First-principles data

NaPuWO8Se (space group I-4) by DFT (r2SCAN) => total magnetic moment per atom 0.42 μB/atom
C13H11BrF3NO4 (space group P-1) by r²SCAN+rVV10 => nearest-neighbour C–Br distance 1.89 Å
Pd5In2Ga (space group Pbam) by DFT (r2SCAN) => Pd 4d projected DOS at the Fermi level (states/eV per Pd atom) 0.29, In 5s projected DOS at the Fermi level (states/eV per In atom) 0.037, In 5p projected DOS at the Fermi level (states/eV per In atom) 0.46, Ga 4s projected DOS at the Fermi level (states/eV per Ga atom) 0.086, Ga 4p projected DOS at the Fermi level (states/eV per Ga atom) 0.24
BaMg3(P2O7)2 (space group P21/c) by DFT (r2SCAN) => electron DOS mass m_de 0.50 mₑ, effective density of states in the conduction band at room temperature 9e+18 cm^-3, energy separation to the next conduction band 1.23 eV, effective mass (holes) 8.0 mₑ, m_h* (DOS) 11 mₑ, effective density of states in the valence band at room temperature 9.2e+20 cm^-3
Ag8Te2S (space group C2/m) by DFT (r2SCAN) => colour parameter L* 67, CIELAB a* -4, CIELAB b* 0.00, C*_ab 4
VKCl5 (space group Imm2) by r²SCAN+U+rVV10 => size of the V NMR quadrupolar coupling C_Q 10.2 MHz, highest pure quadrupole resonance frequency of vanadium 2.05 MHz
Ga5CoSc6 (space group Cmmm) by DFT (r2SCAN) => Sc 3d projected DOS at the Fermi level (states/eV per Sc atom) 0.68, Co 3d projected DOS at the Fermi level (states/eV per Co atom) 0.19, Ga 4s projected DOS at the Fermi level (states/eV per Ga atom) 0.020, Ga 4p projected DOS at the Fermi level (states/eV per Ga atom) 0.15
Y6Cs2N2Te7 (space group C2/m) by r²SCAN+rVV10 => 5s orbital population per Te atom (occupied states) 1.7, centre of gravity of the occupied Te 5s states with respect to the top of the valence band -10.49 eV, 5p orbital population per Te atom (occupied states) 4.8, centre of gravity of the occupied Te 5p states with respect to the top of the valence band -1.97 eV
C10H6Cl6HgN2 (space group P-4b2) by r²SCAN+rVV10 => stiffness matrix element C11 19.5 GPa, stiffness matrix element C12 13.6 GPa, stiffness matrix element C13 9.2 GPa, stiffness matrix element C33 23.5 GPa, stiffness matrix element C44 1.2 GPa, stiffness matrix element C66 11.0 GPa
PdNi5Br12 (space group C2/m) by r²SCAN+U+rVV10 => ⟨V_Bader⟩(Ni) 11.1 Å^3, ⟨V_Bader⟩(Pd) 16.2 Å^3, ⟨V_Bader⟩(Br) 30.0 Å^3
Mg3Ga8 (space group Immm) by DFT (r2SCAN) => colour parameter L* 84, CIELAB a* 0.00, CIELAB b* -4, C*_ab 4
CrSr2Br6 (space group P21/c) by hybrid DFT (HSE06) => maximum magnitude of the atomic-sphere moment μ(Cr) 3.55 μB
Sr2Ni4Ga3Ge (space group P-4m2) by DFT (r2SCAN) => formation enthalpy -0.40 eV atom⁻¹
Mo3W (space group Cmcm) by DFT (r2SCAN) => stiffness matrix element C44 171 GPa, stiffness matrix element C55 117 GPa, stiffness matrix element C66 119 GPa
Mn2K3F7 (space group I4/mmm) by r²SCAN+U => ⟨V_Bader⟩(K) 19.5 Å^3, ⟨V_Bader⟩(Mn) 9.5 Å^3, ⟨V_Bader⟩(F) 15.7 Å^3
Nb5Sr4BaO15 (space group P4/mmm) by DFT (r2SCAN) => bulk elastic modulus 189 GPa